Computed values

r2SCAN meta-GGA gives gadolinium-doped wurtzite GaN (33.3% of cation sites) ((0001) film at +2% biaxial strain, one quasi-random Ga32Gd16N48 cell) (remark: not checked against measurements) a longitudinal acoustic velocity along c (open circuit) of 5.84 km/s.